Calculated properties

We ran LAK on r2SCAN geometries on an H atom (neighbours Zn at 1.65 Å (which has 3 O), In at 2.02 Å (5 O); nearest O at 2.51 and 2.53 Å; H at 1.91 Å) with the most spin in its sphere at an O vacancy holding two H (charge +1; as two H on metals; the missing O was bonded to 3 In and 1 Zn; nearest metals Zn at 1.7 Å, In at 2.3 Å, In at 2.3 Å, In at 2.5 Å and Zn at 3.0 Å) in amorphous InGaZnO4 (remark: a learned potential made the glass; the structure isn't a minimum in HSE06; this form is never the stable one in HSE06) and found that its s contribution to the local spin moment in the PAW sphere is 0.165 electrons.